Computed values

Formula; Space group; Case; Method; Remark; Energy of formation [eV]
CdPb3SSe3; R3m; Pb_S^0 center, 32-atom simulation cell, with respect to the elemental phases; r2SCAN meta-GGA; -; 3.3
Ir; -; C_i^0 center, 27-atom simulation cell, with respect to the elemental phases; r2SCAN meta-GGA; doubtful; 2.9